{"compound": "(103) SrCu2Si2 surface", "space_group": "I4/mmm", "method": "DFT (r2SCAN)", "work function [eV]": 3.50}
{"compound": "Ta2NbPb", "space_group": "P4/nmm", "method": "r2SCAN+rVV10", "formation energy [eV/atom]": 0.11}
{"compound": "(201) Sc2Cu2In surface", "space_group": "P4/mbm", "method": "RPBE", "adsorption energy of C by RPBE [eV]": 2.04}
{"compound": "(10-10) wurtzite AlSb surface", "method": "band alignment in G0W0 (on r2SCAN's bands)", "ionisation energy by G0W0 [eV]": 5.62, "electron affinity by G0W0 at the most stable face [eV]": 3.72, "lab value": "AlSb (F-43m): ionisation energy 5.2 eV; AlSb (zincblende, F-43m): electron affinity 3.65 eV"}
{"compound": "Ge: germanium with 1 B, 1 C and 1 H added, and 2 Ge removed, structure 6b3267", "method": "Our DFT code (PBEsol)", "energy from the start [eV]": 0.01}
{"compound": "(0001) MgIBr surface", "space_group": "P-3m1", "method": "r2SCAN+rVV10", "ionization potential [eV]": 6.46}
{"compound": "Pb5Zn2F14", "space_group": "Cmce", "method": "DFT (r2SCAN)", "magnetic moment [μB/atom]": 0.00}
{"compound": "H–Si(NH)–CH2–Si–OCH3 dimer system subjected to −1% applied strain", "method": "Quantum ESPRESSO (PBE, equivalent core)", "O 1s shift [eV]": 0.14, "Si 2p shift of the left atom [eV]": 0.76}
{"compound": "SnAs2O7", "space_group": "R-3", "method": "hybrid DFT (HSE06)", "computed least direct gap [eV]": 4.95}
{"compound": "LaYCu4", "space_group": "Immm", "method": "DFT (r2SCAN)", "volume [Å³/atom]": 19.4}
{"compound": "(110) Ca6AlSbO2 surface", "space_group": "P4/mmm", "method": "DFT (r2SCAN)", "surface energy [J/m2]": 0.86}
{"compound": "PdGa2", "space_group": "Fm-3m", "method": "DFT (r2SCAN)", "volume [Å³/atom]": 17.3}
{"compound": "Ca2BiF", "space_group": "P21/c", "system": "H_i", "method": "r2SCAN+rVV10, against HSE06's band edges", "defect's donor level, below the conduction-band bottom [eV]": 1.12, "defect's acceptor level, above the valence-band top [eV]": 0.44, "defect's deepest level, from the nearer band edge [eV]": 0.44}
{"compound": "Sr2MnFeO6", "space_group": "Fm-3m", "system": "V_O^×, O-rich", "method": "DFT (r2SCAN)", "formation energy [eV]": 0.99}
{"compound": "Ta2Pt3Se8", "space_group": "Pbam", "method": "hybrid DFT (HSE06)", "computed band gap [eV]": 1.18}
{"compound": "K3Cu3Se2S", "space_group": "Cmcm", "method": "an optimally tuned hybrid (PBE-based, with a spin-orbit correction)", "computed excess of the least direct gap over the band gap, by the optimally tuned hybrid [eV]": 0.00}
{"compound": "epsilon-Au3In", "method": "r2SCAN+rVV10", "magnetic moment [μB/atom]": 0.00}
{"compound": "Li2Nb8Rh7Pt2", "space_group": "I4/mmm", "system": "(001) surface", "method": "r2SCAN+rVV10", "surface energy [J/m2]": 0.53}
{"compound": "Ba2CuO2I", "space_group": "Pmmn", "system": "gap: HSE06, wavelength: 589, thickness: 500", "method": "an independent-particle absorption spectrum (r2SCAN+rVV10, shifted to HSE06's gap)", "computed height of the onset of absorption above the band gap [eV]": 0.38, "spread of the onset of absorption between polarisations [eV]": 0.55, "absorption coefficient at 589 nm [per μm]": 0.00, "limiting solar efficiency of a film 500 nm thick [%]": 0.3, "refractive index at 589 nm": 1.93, "birefringence at 589 nm": 0.070}
{"compound": "PoOBr2", "space_group": "Cmcm", "method": "r2SCAN+rVV10", "volume [Å³/atom]": 26.5}
{"compound": "NiCu2Zn3", "space_group": "P4/mmm", "method": "DFT (r2SCAN)", "magnetic moment [μB/atom]": 0.00}
{"compound": "CuScTe2", "space_group": "I-42d", "method": "hybrid DFT (HSE06)", "computed least direct gap [eV]": 1.99}
{"compound": "(10-1) PbZrSi2O8 surface", "space_group": "C2/m", "method": "r2SCAN+rVV10", "semilocal electron affinity [eV]": 6.18, "semilocal ionisation energy [eV]": 8.17}
{"compound": "NV⁻ in strained 3C-SiC (ε = (+1.5, −0.5, 0)%, [¹³C] = 2.2%, [²⁹Si] = 1%)", "method": "Our DFT code (PBE, 216 sites) and PyCCE", "nuclear memories per centre": 0.397, "Ramsey time T2* [µs]": 1.61, "Hahn-echo time T2 [ms]": 1.68}
{"compound": "Be-doped BP (10^18.5 cm⁻³) grown at 1100 °C with an anion share of 1", "method": "Our DFT code (r2SCAN)", "log10 of the holes per cm³": 18.27, "log10 of the compensating charge per cm³": 14.18, "log10 of the solubility per cm³": 18.22, "supersaturation [eV]": 0.0939}
{"compound": "(010) AcPt surface", "space_group": "Cmcm", "method": "DFT (PBE)", "surface energy [J/m2]": 0.70}
{"compound": "ThCr2Si2-type LuIr2Si2", "space_group": "I4/mmm", "method": "r2SCAN+rVV10", "formation energy [eV/atom]": -1.12}
{"compound": "Lu2OF4", "space_group": "Pmma", "method": "DFT (r2SCAN)", "volume [Å³/atom]": 15.9}
{"compound": "ZrN/HfO2/SiO2 heterostructure (t_HfO2 = 1.8 nm, t_SiO2 = 0.7 nm) whose cap, oxygen and contact planes respectively contain 1 Al, 3 vacant site(s) and 4 vacant site(s)", "method": "Our DFT code (LDA)", "threshold voltage [V]": 0.289, "log10 of the gate leakage [A/cm²]": -3.84, "channel charge [10¹²/cm²]": 6.20, "effective work function [eV]": 4.49, "work of separation [J/m²]": 9.60}
{"compound": "CsAlSiO4", "space_group": "F-43m", "method": "DFT (r2SCAN)", "formation energy [eV/atom]": -2.99}
{"compound": "Ti5Sn2C4", "space_group": "R-3m", "method": "DFT (r2SCAN)", "density [g/cm³]": 5.99, "energy above competing phases [meV/atom]": 44, "cohesive energy [eV/atom]": 6.29, "states at Fermi level [per eV per atom]": 0.18}
{"compound": "CrBrCl2", "space_group": "C2/m", "method": "r2SCAN+rVV10", "volume [Å³/atom]": 23.6}